First-principles data

[MACE-MPA-0 (machine-learned potential)] FeInRh2 (space group P4/mmm, no. 123): minimum optical phonon frequency ω_min at the Γ point (imaginary modes negative) = 103.2 cm⁻¹
[r2SCAN] AgBa2CuF2Te2 (space group P-4m2, no. 115), under an applied pressure of 2 GPa: minimum optical phonon frequency ω_min at the Γ point (imaginary modes negative) = 13.62 cm⁻¹, relative permittivity εr (electronic contribution, averaged over directions) = 5.985, static refractive index n(0) averaged over directions = 2.446
[HSE06] AgCo4Nb (space group F-43m, no. 216), using the NbAgCu4 cell parameters (remark: doubtful: the run may have ended in a false, metastable or unconverged electronic or spin state): minimum optical phonon frequency ω_min at the Γ point (imaginary modes negative) = -327.9 cm⁻¹
[LDA] InO4Ta (space group Cmmm, no. 65): minimum optical phonon frequency ω_min at the Γ point (imaginary modes negative) = 64.92 cm⁻¹